crystal  symmetry  system  method  volume [Å³ per atom]
intermetallic BaYbIn₂Sn₂  No. 187  -  r2SCAN meta-GGA  31
silver bromide (AgBr₃)  No. 166  -  vdW-DF3-opt2  30
intermetallic NaLi₄  No. 87  -  DFT (PBE)  24
sodium indium hydride (Na₄In₂H)  No. 59  -  r2SCAN+rVV10  25
Nb2Zn5Ga  I4/mmm  -  r2SCAN meta-GGA  15
SrPt  P63/mmc  -  r2SCAN meta-GGA  28
B19 Ti₂NiCu  No. 25  -  r2SCAN meta-GGA  14
nickel bismuth bromide (NiBi₆Br)  No. 12  no spin  r2SCAN+rVV10  31